Computed values

PBEsol run on CdTiBr5Cl, sheet finished: mean nearest-neighbor separation = 2.484 Å, thickness excluding van der Waals radii = 3.017 Å, a = 6.600 Å, unit cell dimension b = 6.719 Å, mean bond length at the Cl site for 2-fold coordination = 2.515 Å, mean bond length at the Br site for 2-fold coordination = 2.623 Å
LDA run on Cu2Al5 in P-1, (0 1 0) slab, t_film = 17.0 Å finished: mean nearest-neighbor separation = 2.550 Å, film thickness t from the outermost nuclear positions = 16.18 Å, closest atom–atom distance = 2.518 Å
PBEsol run on PdAuSn8 in C222, (0 1 0) slab, t_film = 11.6 Å finished: mean nearest-neighbor separation = 2.770 Å, film thickness t from the outermost nuclear positions = 8.597 Å, closest atom–atom distance = 2.729 Å
PBEsol run on Si2CGe in R3m, (11-20) slab, t_film = 6.7 Å finished: mean nearest-neighbor separation = 2.005 Å, film thickness t from the outermost nuclear positions = 6.728 Å, closest atom–atom distance = 1.835 Å
PBE run on TiSi in Cmmm, (010) surface, 4.2 Å film finished: mean nearest-neighbor separation = 2.629 Å, film thickness t from the outermost nuclear positions = 2.096 Å, closest atom–atom distance = 2.616 Å
PBEsol run on ordered InP0.5As0.5 in P3m1, (11-20) slab, t_film = 8.4 Å finished: mean nearest-neighbor separation = 2.543 Å, film thickness t from the outermost nuclear positions = 7.007 Å, closest atom–atom distance = 2.496 Å
PBE run on nickel diarsenide in Fm-3m, (3 1 1) slab, t_film = 8.8 Å finished: mean nearest-neighbor separation = 2.434 Å, film thickness t from the outermost nuclear positions = 7.444 Å, closest atom–atom distance = 2.358 Å
PBE+D3(BJ) run on BiSbSe3 in R3m, sheet, 1-layer slab finished: mean nearest-neighbor separation = 2.859 Å, thickness excluding van der Waals radii = 6.981 Å, a = 4.060 Å